CuIn$_3$(010) surface in No. 11, 3.9 Å film by PET-MAD-S 1.6 (machine-learned potential) (remark: doubtful) -> surface energy 0.78 J/m²
BaGaZn(11$\bar{2}$0) surface in No. 194, 6.5 Å film by DFT (PBEsol) -> surface energy 0.73 J/m²
AlLa$_2$Mg(110) surface in No. 123, 8.0 Å film by r2SCAN+D3(BJ)-ATM -> surface energy 0.97 J/m²
Al$_2$FeLiO$_6$(010) surface in No. 12, 16.8 Å film by HISS (remark: not the ground state; doubtful: it includes the strain energy of another functional's geometry) -> surface energy 1.51 J/m²
PtRb$_2$Te$_2$(100) surface in No. 71, 8.0 Å film by HISS+SOC (remark: doubtful: it includes the strain energy of another functional's geometry) -> surface energy 0.75 J/m²
LaRhGeO in P4/nmm, (100) surface, 6.2 Å film by DFT (PBEsol) -> surface energy 1.43 J/m²
CrFeSi(110) surface in No. 216, 5.6 Å film by SevenNet-0 (machine-learned potential) -> surface energy 1.85 J/m²
wurtzite CdO in P63mc, (11-20) surface, 3.6 Å film by PBEsol+D3 -> surface energy 1.10 J/m² [observed: CdO (Fm-3m): mean surface energy = 0.5 J/m² (rough surface enthalpy from heat of dissolution of powder, heat of solution calorimetry)]
Bi3AsS3 in P21/m, (010) surface, 6.2 Å film by PET-MAD-S 1.6 (machine-learned potential) -> surface energy 0.61 J/m²
AlNO$_2$Zn$_2$(100) surface in No. 36, 14.2 Å film by DFT (PBEsol) -> surface energy 0.88 J/m²
LaPt(110) surface in No. 225, 4.2 Å film by r2SCAN+SOC -> surface energy 1.00 J/m²
AlMgY(10$\bar{1}$0) surface in No. 194, 13.1 Å film by SOGGA -> surface energy 1.62 J/m²